Computed values

At the DFT (r2SCAN) level, Cs5GeO3(NH)(NH2) [C2/m, monoclinic] shows a computed electronic band gap of 2.3 eV.
According to DFT (r2SCAN), Ti2O [P42/mnm] has an E_f of -1.9 eV per atom.
At the r²SCAN+DMFT at 600 K with U = 7 eV and a fixed double counting level, Ti3Mn4Ru2Ge3 [I4/mmm] (u: 7.0, double counting: fixed, bands: r2scan, kelvin: 600) shows a magnetic-ion share of the DMFT DOS at the gap edge where that share is smaller (0 if gapless or if a wide band sets the gap) of 0.00 %.
According to DFT (r2SCAN), Sc5MgSi [P-1, triclinic] has an E_f of -0.2 eV per atom.
According to r²SCAN+rVV10, Sc2CHF [R-3m, rhombohedral] has a computed electronic band gap of 0.4 eV.
At the DFT (r2SCAN) level, Sc9B [R-3m, rhombohedral] shows an atomic volume of 23 Å³/atom.
According to DFT (r2SCAN), BaGa2MoS6 [C2/c, monoclinic] has an atomic volume of 23 Å³/atom.
At the r²SCAN+rVV10 level, InSiS [R3m, rhombohedral] shows an E_f of -0.4 eV per atom.
According to DFT (r2SCAN), Zn5Fe5GaGeS16 [P1, triclinic] has an atomic volume of 21 Å³/atom.
According to DFT (r2SCAN), NaTaWN4 [Pm, monoclinic] has a magnetization M of 0.0 μB per atom.
At the r²SCAN+rVV10 level, CrThS3 [Pnma] shows an E_f of -1.8 eV per atom.
According to DFT (r2SCAN), the (110) surface of BeAl2SiN4 [Pc] (remark: may be polar) has an E_surf of 2.4 J m-2.
According to r²SCAN+U, Y2NiSiO6 [P21] has a volumetric mass density of 4.89 g/cm^3 and a ΔE vs. competing phases of 72 meV atom⁻¹.
At the DFT (r2SCAN) level, Ca2SBr2 [R-3m, rhombohedral] shows a shear modulus of elasticity of 10 GPa and an E-modulus of 25 GPa.
At the DFT (r2SCAN) level, CaY2HfSe6 [C2, monoclinic] shows a volumetric mass density of 5.05 g/cm^3, a ΔE vs. competing phases of 13 meV atom⁻¹ and a crystal binding energy relative to isolated atoms of 5.20 eV per atom.
At the DFT (r2SCAN) level, AuGaSiO5 [Cm, monoclinic] shows an atomic volume of 15 Å³/atom.